Computed values

Q: What does DFT (LDA) give for Rh2Pd2Be3 (space group I4mm)?
A: The formation energy is -0.56 eV/atom.

Q: What does r²SCAN+rVV10 give for rhombohedral RbSbTe₂ (space group R3̄m)?
A: The magnetic moment is 0.00 μB/atom.

Task: estimate the DFT (r2SCAN) result for the (110) surface of CuCd2ZnS4 (space group I-42m).
Answer: surface energy 0.45 J/m2

Task: estimate the hybrid DFT (HSE06) result for rhombohedral ordered Sc₀.₂Ga₀.₈N (space group R3m).
Answer: calculated band gap 3.10 eV